Simulation summary

According to rev-vdW-DF2, the band of the torsion of OH bonded to Si (mixed with the Si-O stretch of OH bonded to Hf and Si; one mode per cell) at the reacting site after the step O-HfCl2(OH)* + H2O → O-HfCl(OH)2* + HCl (earlier: HfCl4 binds at O-H and loses Cl as HCl, then H2O replaces the grafted group's Cl with OH, releasing HCl) on hydroxylated α-cristobalite SiO<sub>2</sub>(101) (single silanols, 4.9 OH/nm²) (lateral cell size 1.6 nm²) (remark: not checked against measurements; the product may have lower forms) has an infrared intensity I<sub>⊥</sub> (per cell, field perpendicular to the surface plane) of 19 km/mol.